Task: estimate the DFT (r2SCAN) result for K2Pb2Ge2O7 (P-3, #147).
Answer: elastic modulus c11 101 GPa, elastic modulus c12 40.4 GPa, elastic modulus c13 19.3 GPa, elastic modulus c33 58.5 GPa, elastic modulus c44 17.9 GPa and elastic modulus c14 -3.5 GPa

Q: What does DFT (r2SCAN) give for Y2NiPdGa4 (Amm2, #38)?
A: The Y 4d projected DOS at the Fermi level (states/eV per Y atom) is 0.63, the Ni 3d projected DOS at the Fermi level (states/eV per Ni atom) is 0.38, the Pd 4d projected DOS at the Fermi level (states/eV per Pd atom) is 0.15, the Ga 4s projected DOS at the Fermi level (states/eV per Ga atom) is 0.025 and the Ga 4p projected DOS at the Fermi level (states/eV per Ga atom) is 0.26.

Task: estimate the DFT (r2SCAN) result for Cu3SiO4 (I-42m, #121).
Answer: Cu 3d projected DOS at the Fermi level (states/eV per Cu atom) 1.26, Si 3p projected DOS at the Fermi level (states/eV per Si atom) 0.031 and O 2p projected DOS at the Fermi level (states/eV per O atom) 0.25

Task: estimate the DFT (r2SCAN) result for HfZrAsP (P6_3mc, #186).
Answer: elastic modulus c11 216 GPa, elastic modulus c12 90.4 GPa, elastic modulus c13 99.2 GPa, elastic modulus c33 250 GPa and elastic modulus c44 127 GPa

Task: estimate the r²SCAN+rVV10 result for Ca3Y3MnSe8 (R-3m, #166).
Answer: NN Mn–Se separation 2.79 Å, NN Y–Se separation 2.85 Å and NN Ca–Se separation 2.90 Å

Task: estimate the r²SCAN with spin–orbit coupling result for Sn2OF2 (P4_2/nmc, #137).
Answer: magnitude of the valence-band spin splitting 0.00 meV, valence-band spin-splitting constant 0.00 eV Å, conduction band spin-splitting energy 0.00 meV and conduction band spin splitting parameter αc 0.00 eV Å

Task: estimate the r²SCAN+rVV10 result for Ca2AuSb (Amm2, #38).
Answer: Vzz(Sb) -15.2 ×10²¹ V/m², Sb-site field-gradient asymmetry parameter 0.39, absolute value of eQV_zz/h at the antimony nucleus 199 MHz and highest NQR transition frequency for Sb 58.1 MHz

Q: What does DFT (r2SCAN) give for Na4Np3TiS8 (R-3m, #166)?
A: The centroid of the occupied S 3p PDOS (EF = 0) is -3.50 eV.

Q: What does hybrid DFT (HSE06) give for GdYb2VO6 (C2/m, #12)?
A: The largest magnitude of the magnetisation integrated over one Gd-centred atomic sphere is 6.84 Bohr magnetons, the largest magnitude of the magnetisation integrated over one V-centred atomic sphere is 1.43 Bohr magnetons and the largest magnitude of the magnetisation integrated over one Yb-centred atomic sphere is 0.94 Bohr magnetons.

Task: estimate the DFT (r2SCAN) result for HoAgSn (P6_3mc, #186).
Answer: modulus of rigidity (G) 46.1 GPa, Young's modulus 116 GPa, Poisson's ratio (μ) 0.26, density ρ 9.27 g cm⁻³, bulk modulus of elasticity 78.8 GPa and universal elastic anisotropy (AU) 0.19

Task: estimate the DFT (r2SCAN) result for Rh2CuZn8 (Immm, #71).
Answer: imaginary dielectric function ε2 (interband only) at 3 eV 10 and imaginary dielectric function ε2 (interband only) at 5 eV 6.8

Task: estimate the r²SCAN+rVV10 result for Ba2GeBr6 (P2_1/c, #14).
Answer: volume 32.8 Å³/atom

Q: What does r²SCAN+U give for CoZrF6 (cobalt hexafluorozirconate) (R-3m, #166)?
A: The Curie–Weiss temperature is -5.5 K.

Q: What does DFT (r2SCAN) give for Mg3AgAu5 (P6_3/mcm, #193)?
A: The CIELAB lightness L* is 91, the color coordinate a* is 2, the CIELAB b* (+ yellow, − blue) is 6 and the chroma C* is 6.

Task: estimate the DFT (r2SCAN) result for CaZnPb (P6_3mc, #186).
Answer: enthalpy of formation -0.49 eV per atom

Q: What does r²SCAN+rVV10 shifted to the HSE06 gap give for KBSe4 (C2/c)?
A: The n∞ is 2.29, the high-frequency dielectric constant ε∞ is 5.26, the n(589 nm) is 2.52, the double refraction at long wavelengths is 0.515, the refractive-index anisotropy at 589 nm is 0.716 and the threshold energy for direct absorption of 1 per micrometer is 2.20 eV.